Computed values

Crystal	Space group	Functional	Result
YB2C	#51	PET-OMat-S (machine-learned potential)	V/N 11.2 Å^3/atom
TaV2N3	R32	optB88-vdW	density of electronic states g(E) within roughly 0.2 eV on either side of the Fermi level 0.119 states/eV per atom